Simulation summary

r2SCAN ΔSCF on r2SCAN+rVV10 geometries run on clean monoclinic HfO2(-111) surface, surface Hf atom (bonded to 6 O, and to O of the adsorbate; 1.3 Å below the adsorbate-free surface's top heavy atom) beside intact adsorbed CO2, 0.76 nm⁻² coverage (remark: its lab check passed, but had no case like this; less sure for a transition metal in a compound) finished: XPS chemical shift of Hf 4f7/2 from the substrate component = 0.12 eV, initial-state term of ΔEB(Hf 4f7/2) relative to the substrate line = 0.02 eV, Hf 4f7/2 final-state shift vs. the substrate line = 0.10 eV